Computed values

a Si dangling bond (backed by two O and one Si) with added S near the interface of SiO2 on Si(110) (1.4 Å into the amorphous SiO2 from interface 1) was studied in TASK (remark: one site in one model; shallow levels aren't counted; a lower structure may be missing; the passivant also bonds to other atoms), where its single stable charge state over the full range of EF in the Si gap equals -1 e.
a Si dangling bond (backed by three Si) with added F near the interface of HfSiO4 on Si(001) (0.6 Å into the Si from interface 2, the lower (001) face of Si against HfSiO4) was studied in DFT-r2SCAN (remark: one site in one model; shallow levels aren't counted; a lower structure may be missing), where its single stable charge state over the full range of EF in the Si gap equals 0.00 e.
the N_2O≡Si• dangling bond with added F, near the Si2N2O/Si(001) interface (3.5 Å into the amorphous Si2N2O from interface 1) was studied in DFT-HSE06 (remark: one site in one model; shallow levels aren't counted; a lower structure may be missing), where its single stable charge state over the full range of EF in the Si gap equals 0.00 e.
Hf substituting for Si near the interface between Si4O5N2 and Si(001) (1.7 Å into the amorphous Si4O5N2 from interface 2, at a site bonded to 1 N + 3 O) was studied in HISS (remark: one site in one model; shallow levels aren't counted), where its single stable charge state over the full range of EF in the Si gap equals 0.00 e.
the oxygen–nitrogen-vacancy complex in the vicinity of the Si(001)–Si3N4 interface (0.3 Å into the amorphous Si3N4 from interface 1) was studied in DFT-HSE06 (remark: one site in one model; shallow levels aren't counted; the defect moves or rebonds away from this site; includes a wider rearrangement of the stack; its depth differs with its charge), where its single stable charge state over the full range of EF in the Si gap equals 1 e.
Within DFT-HSE06, the fluorine–oxygen-vacancy complex in the vicinity of the Si(001)–HfO2 interface (6.5 Å into the amorphous HfO2 from interface 1, the upper (001) face of Si against HfO2) (remark: one site in one model; shallow levels aren't counted) is found to have a single stable charge state over the full range of EF in the Si gap of 1 e.